DFT results

The (11-20) surface of TiTaC in P3m1 (4.6 Å film) was studied in r2SCAN meta-GGA, where its specific surface energy equals 3.1 J/m². The (101) surface of L10 VIr in P4/mmm (4.4 Å film) was studied in PET-OMat-S (machine-learned potential), where its specific surface energy equals 2.2 J/m². Within PET-OMat-S (machine-learned potential), the (1 0 0) surface plane of tetragonal SrNi2Si2N in I4/mmm, no. 139 (3.8 Å thin film) is found to have a specific surface energy of 1.3 J/m². Within r2SCAN+D3(BJ)-ATM, the (10-10) surface of MgVN2 in R-3m (5.8 Å film) (remark: doubtful: it includes the strain energy of another functional's geometry) is found to have a specific surface energy of 2.7 J/m². Within HSEsol, the (1 1 0) surface plane of cubic Ca2PtPd in Fm-3m, no. 225 (4.9 Å thin film) (remark: doubtful: it includes the strain energy of another functional's geometry) is found to have a specific surface energy of 0.8 J/m². Within r2SCAN+SOC, the (1 1 0) surface plane of tetragonal Zr2MoAu in P4/mmm, no. 123 (4.8 Å thin film) (remark: doubtful: it includes the strain energy of another functional's geometry) is found to have a specific surface energy of 1.7 J/m². Within PET-OMAD-S+D3(BJ) (machine-learned potential), the (0 1 0) surface plane of monoclinic MgCdTe2 in Cm, no. 8 (6.9 Å thin film) is found to have a specific surface energy of 0.5 J/m². The (110) surface of PtGe2 in Pnnm (4.2 Å film) was studied in HSEsol (remark: doubtful: it includes the strain energy of another functional's geometry), where its specific surface energy equals 1.2 J/m².